First-principles data

1. MnRu3 [P6_3/mmc, hexagonal], (0001)-oriented surface: DFT-r2SCAN WF 4.8 eV
2. Mg3Rh4Pb [R-3m, rhombohedral], (01-15)-oriented surface: DFT-r2SCAN WF 4.1 eV
3. HgIn2Te2 [P21/m], (001) surface, another cut: DFT-r2SCAN WF 4.3 eV
4. V2Cr2C3 [Cmcm, orthorhombic], (023)-oriented surface: DFT-r2SCAN WF 4.1 eV
5. Ti2NbSi [P4_2/n, tetragonal], (310)-oriented surface: DFT-PBEsol WF 3.8 eV
6. RbZnSn3 [Cmcm], (131) surface: DFT-r2SCAN WF 3.6 eV
7. Heusler Co2TiAl [Fm-3m], (331) surface: DFT-r2SCAN WF 4.0 eV
8. CaLa3H8 [Pm-3m, cubic], (111)-oriented surface: DFT-r2SCAN WF 2.6 eV
9. ZrTi2 [P6/mmm, hexagonal], (11-20)-oriented surface: DFT-r2SCAN WF 4.1 eV
10. zirconium monosulfide [P4/nmm, tetragonal], (001)-oriented surface: DFT-r2SCAN WF 3.4 eV
11. Ti7Ni3 [P4/mmm, tetragonal], (111)-oriented surface, spin polarisation off: DFT-r2SCAN WF 3.9 eV
12. ordered Zr0.75Ti0.25N [R-3m, rhombohedral], (01-15)-oriented surface: DFT-r2SCAN WF 2.7 eV
13. antiperovskite Sc3InN [Pm-3m], (210) surface: DFT-r2SCAN WF 3.3 eV
14. ReCoBe [Imma, orthorhombic], (112)-oriented surface: DFT-r2SCAN WF 4.8 eV
15. ThRu [Cmcm], (010) surface: DFT-r2SCAN WF 3.1 eV
16. Rh2As [Fm-3m], (331) surface: DFT-r2SCAN WF 4.7 eV
17. ZrNiSi2 [Cmcm], (131) surface, no spin: DFT-r2SCAN WF 4.3 eV
18. LaAg2Bi2 [P4/nmm, tetragonal], (001)-oriented surface: r2SCAN+rVV10 WF 3.7 eV
19. Sc4Os7Ge6 [Im-3m, cubic], (211)-oriented surface: DFT-r2SCAN WF 4.2 eV
20. Nd2ThSi4 [Immm, orthorhombic], (112)-oriented surface: DFT-r2SCAN WF 3.5 eV
21. TbPtIn5 [P4/mmm, tetragonal], (112)-oriented surface: DFT-r2SCAN WF 4.2 eV
22. Al5Si [Cmmm, orthorhombic], (110)-oriented surface: DFT-r2SCAN WF 4.4 eV
23. gray As [R-3m], (0001) surface: r2SCAN+rVV10 WF 4.5 eV [measured: As (R-3m): work function = 3.75 eV (photoelectric)]
24. TaMn2Pt9 [P4/mmm, tetragonal], (111)-oriented surface: DFT-r2SCAN WF 4.8 eV
25. Ti10Si3As3 [P-62m, hexagonal], (10-10)-oriented surface: DFT-r2SCAN WF 4.4 eV
26. SrPd2In [P6_3/mmc, hexagonal], (11-24)-oriented surface: DFT-r2SCAN WF 3.4 eV
27. Cr3Ge [Pm-3n], (210) surface, no spin: DFT-PBEsol WF 4.5 eV
28. ErCoB [Pnma, orthorhombic], (001)-oriented surface, spin polarisation off: DFT-r2SCAN WF 2.6 eV
29. Th3B2N3 [Cmmm, orthorhombic], (111)-oriented surface: r2SCAN+rVV10 WF 2.3 eV
30. cobalt monoboride [Pnma, orthorhombic], (210)-oriented surface, spin polarisation off: DFT-r2SCAN WF 5.3 eV
31. CeCr2Si2C [P4/mmm, tetragonal], (101)-oriented surface: DFT-r2SCAN WF 4.3 eV
32. orthorhombic dimanganese boride, (111)-oriented surface: DFT-r2SCAN WF 4.1 eV